First-principles data

We ran GGA-PBEsol on Au₄PtY₅ (space group P4/mmm, No. 123) and found that its formation energy from the elements is -0.92 eV per atom. When neutral Va_O (site 1 of 4) in WLuO₄Cl (space group P1̄, No. 2) (28-atom host supercell) is calculated with HSE (remark: doubtful), the calculated largest energy gap near the Fermi level is 2.487 eV. When a neutral Cu-on-S antisite (next to 1 Cu and 3 Sc) in Sc5CuS8 (space group F-43m) (28-atom cell) is calculated with r²SCAN, the average outward relaxation of the first-neighbor shell around the defect is 0.170 Å and the maximum change in position of a host atom is 0.456 Å. When the (010) surface of Fe3Si4 (space group C2/m) (9.0 Å film) is calculated with r2SCAN+rVV10, the surface energy per unit area is 2.09 J/m^2. When CoPdSb₄ (space group P2₁/c, No. 14) is calculated with GAM, the calculated band gap is 0.00 eV. When the (101) surface of Rh5Cu (space group P4/mmm) (5.2 Å film) is calculated with r²SCAN, the DOS near E_F (about ±0.2 eV) is 1.712 states/eV per atom. When AlNb₂Sb₃ (space group P4̄m2, No. 115) is calculated with HSE, the DOS near E_F (about ±0.4 eV) is 0.184 states/eV per atom. When Au_Nb in GaNb₂C MAX phase (space group P6₃/mmc, No. 194) (dopant: Au, 6.25%) is calculated with GGA-PBEsol, the DOS near E_F (about ±0.4 eV) is 0.411 states/eV per atom. When Ta₂Pb₂O₇ (space group C2/m, No. 12) is calculated with HSE, the atomic volume is 18.2 Å³ per atom. We ran r²SCAN on AuPtCu₇ (space group Imm2, No. 44) and found that its ρ is 12.14 g cm⁻³, its nearest-neighbor distance averaged over all atoms is 2.537 Å, its lattice constant a is 2.714 Å, its b lattice parameter is 7.899 Å, its c-axis lattice parameter is 10.68 Å and its average distance from Pt to its 12 nearest neighbors is 2.640 Å. When RhTi₂S₄ (space group C2/m, No. 12) is calculated with r2SCAN-L, the DOS near E_F (about ±0.2 eV) is 0.554 states/eV per atom. We ran GGA-PBEsol on Pt substituting for Fe in FeGa3 (space group P42/mnm) (1 in 8) and found that its substitutional energy is -0.25 eV. When W₄Te₃S₅ (space group Cm, No. 8) is calculated with r2SCAN+rVV10, the average distance from S to its 3 nearest neighbors is 2.411 Å and the average distance from Te to its 3 nearest neighbors is 2.721 Å. We ran HSE on a 2D form of GeO (space group Pca2₁, No. 29) (1 monolayer) and found that its ionization potential (IP) is 6.51 eV. We ran HSE on Cd_Sb in a sheet of ScSbSe₃ (substitution level 1/4) (remark: doubtful: it includes the strain energy of another functional's geometry) and found that its substitutional energy is 0.01 eV. We ran r²SCAN on neutral Ti_Nb (6-fold site) in Nb₂TiZnO₈ (space group P2, No. 3) (24-atom cell, chemical potentials of the pure elements) and found that its ΔE_f is 1.30 eV. We ran rVV10 on GdSI (space group Pmmn, No. 59) (remark: doubtful) and found that its hole conductivity effective mass (directional harmonic mean) is 0.884 mₑ. We ran r²SCAN on In_Zn in Zn₄Cu₄Hf (space group I4/mmm, No. 139) (substitution level 1/12) and found that its DOS near E_F (about ±0.4 eV) is 0.307 states/eV per atom. When Ni₃CuCa₄Si₈ (space group C2/m, No. 12) is calculated with PET-OMat-S (machine-learned potential), the polycrystalline transverse sound velocity is 3.297 km/s and the Debye temperature from elastic constants is 418.7 K. We ran r²SCAN on the AlAg₃ (112̄0) surface (space group R3̄m, No. 166) (thickness t = 7.2 Å) and found that its DOS near E_F (about ±0.2 eV) is 0.256 states/eV per atom. We ran OFR2 on SrRh4Ga6 (space group P-6m2) and found that its DOS near E_F (about ±0.4 eV) is 0.423 states/eV per atom. When Pd_In in 3R-InAgO₂ (substitution level 1/7) is calculated with r²SCAN, the substitutional energy is 3.87 eV. We ran SOGGA on W_Cu in 3R-InCuO₂ (substitution level 1/7) and found that its maximum local spin moment is 0.514 Bohr magnetons. When the BiInTe₂ (112̄0) surface (space group R3̄m, No. 166) (thickness t = 4.5 Å) is calculated with HSE, the electron affinity is 3.67 eV.